First-principles data

| formula | case | functional | remark | result |
|---|---|---|---|---|
| amorphous Zr2Al2O7 | reaction Zr-O + H2 → Zr-H + H-O of one molecule with one Zr-O bond, at one 2.23 Å bond picked for a low transition state, with the attacked Zr bonded to 7 O, and the leaving O to 3 Zr at angles of 87° and 146° to the bond, with the molecule beside it, before it reacts | r2SCAN+rVV10 | a learned potential made the glass; other bonds change too | QTAIM charge of the attacked Zr center 2.62 e; net Bader charge on the departing O -1.29 e; Bader charge on the attacking H atom of the molecule -0.02 e; Bader charge q(H) of the transferred atom -0.01 e |
| glassy ZrO2 | reaction Zr-O + CH3OH → Zr-OCH3 + H-O of one molecule with one Zr-O bond, at one 2.13 Å bond picked as typical, with the attacked Zr bonded to 6 O, and the leaving O to 3 Zr at angles of 110° and 143° to the bond, before the molecule comes | r2SCAN+rVV10 | a learned potential made the glass | QTAIM charge of the attacked Zr center 2.65 e; net Bader charge on the departing O -1.28 e |